DFT results

At the HSE06 on r2SCAN geometries level, an O atom (bonded to 4 In at 2.06 to 2.57 Å) in low-density a-InGaZnO₄ (ρ = 4.75 g/cm³) (defect-free, quenched sample 3) (remark: such values missed their lab check; a learned potential made the glass) shows a quadrupole coupling C_Q of ¹⁷O of 4.78 MHz.